First-principles data

The reaction AsH3 → AsH2* + H* on a-HfO2 with a surface OH coverage of 6.7 per nm² (1.19 nm² slab cell, gas phase at 10 Pa) was studied in transition-state theory on r²SCAN+rVV10 (remark: this method missed its lab check on sticking probabilities; one patch of a glass that a learned potential made; with estimated vibrations), where its log10 of the prefactor of the reaction from the adsorbed state in s⁻¹ at 250 °C equals 11.7 and its common logarithm of the forward reaction rate coefficient (per second, from the adsorbed state) at 250 °C equals -6.8.
Within transition-state theory on r²SCAN+rVV10, the reaction SiMe2(tBu)(NMe2) → SiMe2(tBu)* + NMe2* (SiMe2(tBu)(NMe2) = (tert-butyl)(dimethylamino)dimethylsilane) on amorphous Al2O3 with 7.2 OH per nm² (1.11 nm² cell, gas at 10 Pa) (remark: this method missed its lab check on sticking probabilities; a lower path may exist; one patch of a glass that a learned potential made; other bonds change too; the slab has a lower form; with estimated vibrations) is found to have a log10 of the prefactor of the reaction from the adsorbed state in s⁻¹ at 250 °C of 11.0 and a common logarithm of the forward reaction rate coefficient (per second, from the adsorbed state) at 250 °C of -10.0.
Within transition-state theory on r²SCAN+rVV10, the reaction Si-H* + SiMe3(NMe2) → Si-NMe2* + SiHMe3 (SiMe3(NMe2) = (dimethylamino)trimethylsilane) on Si(100)-(2×1) with H-Si-Si-H surface dimers (one H per dimer atom) (1.18 nm² slab cell, gas phase at 10 Pa) (remark: this method missed its lab check on sticking probabilities; with estimated vibrations) is found to have a log10 of the prefactor of the reaction from the adsorbed state in s⁻¹ at 250 °C of 9.9 and a common logarithm of the forward reaction rate coefficient (per second, from the adsorbed state) at 250 °C of -3.3.
Within transition-state theory on r²SCAN+rVV10, the reaction ZrCp(NMe2)3 → ZrC11H23N3* (in which the surface's N-Si bond parts; ZrCp(NMe2)3 = (cyclopentadienyl)tris(dimethylamido)zirconium) on amorphous Si3N4 with surface densities of 4.3 NH2 and 4.3 NH per nm² (1.16 nm² slab cell, gas phase at 10 Pa) (remark: this method missed its lab check on sticking probabilities; its edge-sharing tetrahedra may be unusually reactive; one patch of a glass that a learned potential made; the slab has a lower form; with estimated vibrations) is found to have a log10 of the prefactor of the reaction from the adsorbed state in s⁻¹ at 250 °C of 10.9 and a common logarithm of the forward reaction rate coefficient (per second, from the adsorbed state) at 250 °C of -4.1.
Within transition-state theory on r²SCAN+rVV10, the reaction O-[C5H13O2Si]* + Ru(EtCp)(dmpd) → O-Ru(EtCp)* + [C5H13O2Si]dmpd (Ru(EtCp)(dmpd) = (2,4-dimethylpentadienyl)(ethylcyclopentadienyl)ruthenium) at a full inhibitor layer of trimethoxy(propyl)silane (bound by Si(nPr)(OMe)3 + H* → SiC5H13O2* + CH4O; 2.8 per nm²) on a-SiO2 with a surface OH coverage of 4.1 per nm² (1.45 nm² slab cell, gas phase at 10 Pa) (remark: not checked against measurements; a structure isn't fully relaxed; from a constrained structure, not a true saddle; one patch of a glass that a learned potential made; the slab has a lower form; with estimated vibrations) is found to have a log10 of the prefactor of the reaction from the adsorbed state in s⁻¹ at 250 °C of 13.4 and a common logarithm of the forward reaction rate coefficient (per second, from the adsorbed state) at 250 °C of -39.2.
Within transition-state theory on r²SCAN+rVV10, the reaction SiMe3(NHSiMe3) → hmds* + H* (by N-H scission, with the H going to the surface's N; SiMe3(NHSiMe3) = hexamethyldisilazane) on clean TiN(100) (1.16 nm² slab cell, gas phase at 10 Pa) (remark: this method missed its lab check on sticking probabilities; with estimated vibrations) is found to have a log10 of the prefactor of the reaction from the adsorbed state in s⁻¹ at 250 °C of 11.4 and a common logarithm of the forward reaction rate coefficient (per second, from the adsorbed state) at 250 °C of 3.9.
Within transition-state theory on r²SCAN+rVV10, the reaction Hf(NMe2)4 → Hf(NMe2)3* + NMe2* (Hf(NMe2)4 = tetrakis(dimethylamido)hafnium) at a full inhibitor layer of butanethiol (bound by BuSH → C4H9S* + ½ H2; 5.7 per nm²) on clean (0001) facet of Ru (1.57 nm² slab cell, gas phase at 10 Pa) (remark: not checked against measurements; a surface atom is drawn up, over an unknown barrier; from a constrained structure, not a true saddle; with estimated vibrations) is found to have a log10 of the prefactor of the reaction from the adsorbed state in s⁻¹ at 250 °C of 8.6 and a common logarithm of the forward reaction rate coefficient (per second, from the adsorbed state) at 250 °C of -57.7.
Within transition-state theory on r²SCAN+rVV10, the reaction [C4H12NSi]* + Hf(NMe2)4 → NMe2* + [C4H12NSi]Hf(NMe2)3* (Hf(NMe2)4 = tetrakis(dimethylamido)hafnium) at a full inhibitor layer of bis(dimethylamino)dimethylsilane (bound by SiMe2(NMe2)2 → SiC4H12N* + C2H6N*; 1.3 per nm²) on bare (001) face of TiSi2 in the C54 structure (Strukturbericht notation) (1.57 nm² slab cell, gas phase at 10 Pa) (remark: not checked against measurements; from a constrained structure, not a true saddle; other bonds change too; the slab has a lower form; with estimated vibrations) is found to have a log10 of the prefactor of the reaction from the adsorbed state in s⁻¹ at 250 °C of 8.1 and a common logarithm of the forward reaction rate coefficient (per second, from the adsorbed state) at 250 °C of -25.9.